{"formula": "nickel monoaluminide", "sg": "Pm-3m", "case": "Si substituting for Ni at the (112) antiphase boundary, rigid-body shift (1/2)[11-1]", "xc": "DFT (r2SCAN)", "distance from Si to its nearest atom (on the site nearest the fault plane) [Å]": 2.286, "Bader charge of Si (far from the fault) [e]": -1.80, "distance from Si to its nearest atom (far from the fault) [Å]": 2.557, "relaxation volume (far from the fault) [Å³]": 4.4}